Calculated properties

FeCr3Ta2 [R-3m, no. 166] by r2SCAN => electronic DOS in a window of about ±0.4 eV centered on the Fermi energy 0.768 states/eV per atom, near-E_F spin polarization 27.25 %, largest local spin magnetic moment μ_spin 2.372 Bohr magnetons
Pt6ScY5 [C2/m, no. 12], point defect V(Y)^{×} (next to 8 Pt, 2 Sc and 4 Y), 24-atom supercell by r2SCAN => average outward breathing displacement of the defect's nearest neighbours 0.017 Å, largest displacement of a host atom 0.555 Å
Al3Co2(10-11) surface [R-3m, no. 166], thickness t = 9.4 Å by r2SCAN => net spin moment 0.48 Bohr magnetons per atom
Pd6YSb [P4/mmm, no. 123], point defect In(Sb), 1 out of 4 by r2SCAN => electronic DOS in a window of about ±0.4 eV centered on the Fermi energy 0.384 states/eV per atom
La2MgGe2 [P4/mbm, no. 127] by PBEsol => electronic DOS in a window of about ±0.4 eV centered on the Fermi energy 0.421 states/eV per atom
Ga2SeTe2 [Cc], (010) surface, 7.0 Å film by HSE06 => surface energy σ 0.47 J/m²
NbIr3 [Pm-3m], Fe substituting for Nb, 1 in 8 by r2SCAN => substitution energy 2.28 eV
K3NaAu2Bi2 [Pm], Zn substituting for Au, 1 in 8 by HSE06 (remark: doubtful) => computed widest gap in the density of states around E_F 0.539 eV
Al2GaCr [I4/mmm, no. 139], point defect Ga(Cr)^{×}, 32-atom supercell by PBEsol => electronic DOS in a window of about ±0.4 eV centered on the Fermi energy 0.400 states/eV per atom, near-E_F spin polarization 4.24 %, net spin magnetisation per cell 2.833 Bohr magnetons, largest local spin magnetic moment μ_spin 1.839 Bohr magnetons
Ni3AsS, (010)-oriented film, film thickness ~13 Å, plane indexed on the ordered lattice by GAM => electronic DOS in a window of about ±0.2 eV centered on the Fermi energy 0.724 states/eV per atom
AuLaBa2(110) surface [P4mm, no. 99], thickness t = 13.8 Å by PBEsol => WF 2.42 eV
Cu2Rh5 [Immm, no. 71] by BLYP (remark: doubtful: it includes the strain energy of another functional's geometry) => formation energy per atom 0.10 eV atom⁻¹